First-principles data

Compound & Symmetry & Theory & Result \\
\hline
Na4Sc3AlO8 & R-3m & r²SCAN & distance to the next valence band 0.00 eV \\
tetragonal Ti$_2$Ba$_3$S$_7$ & I4/mmm, tetragonal & r²SCAN shifted to the HSE06 gap & computed onset above band gap 0.23 eV; onset of direct absorption at 10 per μm 1.66 eV; direct absorption at 589 nm 23 per μm; efficiency of an ideal solar cell 0.5 μm thick by direct absorption 15.0 % \\